Computed values

bare ZnO(101̄0) in the wurtzite structure, ordered monolayer of the thiol C11H22S (R-SH → RS* + H*, R = undec-10-enyl, H* on a surface anion), Γ = 3.98 molecules nm⁻², 2/cell / optB88-vdW on rev-vdW-DF2 geometries (remark: not checked against measurements) / SAM formation energy per molecule vs the unfunctionalized surface and gas-phase precursor (negative if exothermic): -3.04 eV
the reaction Hf(NH3)Br2* → Hf(NH2)Br2* + H* on Hf/N-terminated HfN(100) / harmonic transition-state theory on r2SCAN+rVV10//rev-vdW-DF2 (remark: the same calculation in rev-vdW-DF2 missed its lab check on barriers; the barrier may be too low, as DFT didn't follow the whole path) / log10 of the forward rate constant in s⁻¹ at 200 °C: 6.9 / log10 of the forward rate constant in s⁻¹ at 300 °C: 7.8 / log10 of the forward rate constant in s⁻¹ at 400 °C: 8.4 / log10 of the reverse reaction rate per site in s⁻¹ at unit coverages and 300 °C: -4.5
bare TiN(111), ending in Ti, etch step ClF3(g) → Cl (on 3 Ti) + 3 F (each on 3 Ti) (ClF3 breaking its Cl-F bond), 0.93 nm² cell / RPBE//r2SCAN+rVV10 (remark: not checked against measurements; its electronic state is in doubt; r2SCAN+rVV10's magnetism here may be an artefact) / E(product) − E(separated reactants): -15.87 eV
reaction AlCl3* → AlCl2* + Cl* on Al-terminated θ-CuAl2(001) precovered with 2.2 acac per nm², 1.83 nm² cell, acac: acetylacetonate / rev-vdW-DF2 (remark: this method missed its lab check on clean surfaces' barriers; the saddle has no imaginary mode on a rigid slab; the surface itself rearranges; counts from the reactant's rearranged layer; the top may be too high, as its layer is in a higher form than the reactant's) / transition-state energy referenced to the vapor-phase reactant: -1.39 eV
Ni atom inserted into amorphous SiBCN containing 8% H, for q = +2, averaged over cells with only the lowest-energy site of each counted / r2SCAN meta-GGA (remark: the glass is a bond-switching model; the guest binds to a flaw of the glass in some cells; an electronic state is unsure) / Ni Bader charge: 0.41 e / total spin moment M_tot: 0.7 μB
surface reaction SiClF₃_ad → SiF₃_ad + Cl_ad on Si-terminated WSi₂(112) (tetragonal phase) in the presence of 9.6 coadsorbed F per nm², cell cross-section 1.24 nm^2 / harmonic transition-state theory on optB88-vdW//rev-vdW-DF2 (remark: the same calculation in rev-vdW-DF2 missed its lab check on clean surfaces' barriers; the surface itself rearranges; the barrier may be too high, as the path starts above the reactants' lowest state; the layer rearranges into a higher form than its reference, and a lower one may exist; may include a further rebuilding of the surface) / log10 of the forward rate constant in s⁻¹ at 200 °C: -11.2 / log10 of the forward rate constant in s⁻¹ at 300 °C: -7.2 / log10 of the forward rate constant in s⁻¹ at 400 °C: -4.4
corundum (alumina), F_{O}–Ca_{Al} complex, charge -1, spin 1/2, about C1 symmetry, nucleus: O with 4 Al at 1.86 to 1.98 Å, 1.91 Å from the atom with the most spin / HSE06 hybrid DFT (remark: this charge is never the stable one) / ¹⁷O HFC principal value A_ii (lowest in magnitude): -52.6 MHz / ¹⁷O HFC principal value A_ii (second largest in magnitude): -52.7 MHz / ¹⁷O HFC principal value A_ii (greatest in magnitude): -62.8 MHz / core contribution to the ¹⁷O Fermi contact term: 1.52 MHz
reaction Ti(N(CH3)2)4(g) + Si2H6(g) → TiSi2(s) + 2 HN(CH3)2(g) + 2 CH3NCH2(g) + 3 H2(g) / CCSD(T) with measured sublimation enthalpies and rev-vdW-DF2's formation energy of the solid / enthalpy change of the reaction at 298 K: 1.52 eV
InAlP₂:Sn (P-4m2, [Sn] = 3.4×10²⁰ cm⁻³, 3.12% of In sites), ordered alloy, periodically repeated neutral dopants, lattice constants fixed at the undoped r2SCAN values, no SOC / r2SCAN meta-GGA (remark: not checked against measurements; its carriers are neither clearly free nor bound) / change in VBM energy due to doping, with the host atom cores as reference: -0.016 eV / Bloch character retained by the valence band edge: 99 % / proportion of the VBM wavefunction residing on Sn: 0.2 % / CBM shift upon doping, with host-core alignment: -0.039 eV / spectral weight retained by the conduction band edge: 98 % / Sn share of the CB edge: 4.1 %
cubic Y2O3 (Ia-3), Al on Y's site next to Hf on Y's site, charge +1, C1 symmetry / PBEsol at r2SCAN's lattice (remark: the structure may be metastable in r2SCAN) / interatomic distance d_Al–O from the defect Al, averaged over 3 adjacent O atoms: 1.846 angstrom
anatase polymorph of TiO₂ with 1 Be and 2 Sb incorporated substitutionally at Ti sites for every 16 formula units, minimum-energy configuration among those examined, symmetry P1, at zero applied stress, ideal anatase axes ordered a ≤ b / DFT (PBEsol) (remark: not checked against measurements) / unit-cell dimension a: 3.797 angstrom / lattice constant b: 3.801 angstrom / unit cell parameter c: 9.597 angstrom / volume per formula unit: 34.63 Å³ / maximum deviation from 90° of the angles between lattice vectors: 0.3 °
bond-breaking step CH₃OH* → CH₃O* + H* on oxygen-precovered ruthenium (101̄5), 8.9 O nm⁻², cell cross-section 1.35 nm^2 / r2SCAN+rVV10//rev-vdW-DF2 (remark: the same calculation in rev-vdW-DF2 missed its lab check on clean surfaces' barriers; the layer rearranges into a higher form than its reference, and a lower one may exist; the search may have missed a lower arrangement of the layer) / energy barrier for the surface reaction from the adsorbed initial state: 1.63 eV / E_TS − E(separately adsorbed products): 1.33 eV / transition-state energy relative to that on the clean surface, both referenced to the gas phase: 1.07 eV